Q: What does PET-OMat-S (machine-learned potential) give for Al₃CoCu₈Ti₄ [P4/mmm] (-0.8% equibiaxial strain in (001))?
A: The average volume per atom is 14 Å³ per atom.